Calculated properties

Q: What does r2SCAN give for an O atom (bonded to 3 In and 1 Ga; 3.10 Å from the defect) at interstitial H (charge +1; as a hydroxyl; nearest metals Ga at 2.3 Å, In at 2.4 Å, Ga at 2.5 Å, In at 2.7 Å and Ga at 2.8 Å) in amorphous ternary oxide containing indium and gallium in a mole ratio of 1 to 5 (remark: such values missed their lab check; a learned potential made the glass)?
A: The NQCC C_Q for ¹⁷O is -2.23 MHz and the asymmetry ηQ of the quadrupole coupling tensor is 0.48.

Q: What does HSE06 give for F on O's site next to La on Zr's site in ZrSiO4 (I41/amd) (charge -1, spin 1/2, about Cs symmetry, nucleus: O with 1 Si at 1.60 Å and 2 Zr at 2.14 to 2.21 Å, 2.14 Å from the atom with the most spin) (remark: this charge is never the stable one; the sign means little, as η is near 1)?
A: The ¹⁷O quadrupolar coupling constant CQ is -2.76 MHz and the asymmetry of the EFG tensor is 0.97.

Q: What does DD-r2SCAN give for a N_{O}-Zr_{Si} pair in α-quartz SiO2 (P3221) (lowest formation energy configuration for each q) (remark: depends on the cell's size; not checked against measurements)?
A: The lowest principal elastic dipole moment at charge +1 and EF = Ev (positive sign: defect expands the lattice) is -17.5 eV, the elastic dipole P_mid (intermediate eigenvalue, positive for outward expansion of the crystal), charge +1, EF = VBM is 6.1 eV and the maximum principal elastic dipole, charge +1, EF − E_VBM = 0 (positive for expansion) is 17.0 eV.

Task: estimate the rev-vdW-DF2 result for the band of the rock of CH3 bonded to Ga (the 3rd highest in wavenumber of 3 such; one mode per cell) at the reacting site after the step GaMe3 → GaMe2* + Me* on Ir(111) with no preadsorbed species (lateral cell size 1.0 nm²) (remark: not checked against measurements; the product may have lower forms).
Answer: infrared intensity per cell for polarization perpendicular to the surface 0.0 km/mol